The reaction SiMe3(NMe2) → C5H14NSi* + H* (by C-H scission; SiMe3(NMe2) = (dimethylamino)trimethylsilane) on bare Cu(100) slab (1.01 nm² surface unit cell) was studied in r²SCAN+rVV10, where its Bader charge of the reacting Cu atom at the transition state equals 0.18 e, its Bader charge of the reacting C atom at the transition state equals -0.97 e and its Bader charge of the reacting H atom at the transition state equals -0.07 e.